| Formula | Symmetry | Case | Method | Remark | Result |
|---|---|---|---|---|---|
| Cd₄HgZnTe₆ | No. 146 | Bi dopant on a Te site (next to 4 Cd), 1 of 12 replaced | HSE06 | - | calculated electronic gap between occupied and empty levels 0.000 eV |
| Bi₁₀Se₃ | No. 166 | - | optB86b-vdW | - | calculated electronic gap between occupied and empty levels 0.000 eV |
| Ta₄Nb₃N₇ | No. 187 | - | LDA | - | calculated electronic gap between occupied and empty levels 0.000 eV |
| AgCuCdSiSe₄ | No. 82 | Bi dopant on a Cd site, 1 of 4 replaced | LDA | - | calculated electronic gap between occupied and empty levels 0.000 eV |
| K₂MnH₆ | No. 225 | Re dopant on a Mn site, 1 of 4 replaced | DD-RSH-CAM | - | calculated electronic gap between occupied and empty levels 3.097 eV; net μ_spin per cell 10 μ_B; maximum site-projected spin moment 3.068 μ_B |
| ZnPbF₆ | No. 148 | Au dopant on a Zn site, 1 of 4 replaced | HSE06 | - | calculated electronic gap between occupied and empty levels 1.658 eV; net μ_spin per cell 1 μ_B; maximum site-projected spin moment 0.740 μ_B |
| wurtzite MgTe | No. 186 | Rh dopant on a Mg site, 1 of 18 replaced | r2SCAN | - | calculated electronic gap between occupied and empty levels 0.997 eV |
| AlB₅P₅As | No. 6 | neutral P-site vacancy (site 2 of 5), 24-atom simulation cell | LDA | - | calculated electronic gap between occupied and empty levels 0.000 eV |
| K₂FeO₆I | No. 225 | neutral Fe-site vacancy, 40-atom simulation cell | rVV10 | not the ground state; doubtful: the moment doesn't fit the electron count, so bands are partly filled on this k-mesh | calculated electronic gap between occupied and empty levels 0.000 eV |
| TiSn₃SSe₇ | No. 6 | Te dopant on a Se site (site 3 of 7), 1 of 14 replaced | HSEsol | - | calculated electronic gap between occupied and empty levels 0.000 eV |
| Cs₂SrMnBr₆ | No. 164 | neutral native Sr interstitial, 30-atom simulation cell | LDA | - | calculated electronic gap between occupied and empty levels 0.017 eV |
| BaZrWN₄ | No. 11 | neutral antisite W on the Zr sublattice, 28-atom simulation cell | DD-RSH-CAM | - | calculated electronic gap between occupied and empty levels 1.615 eV |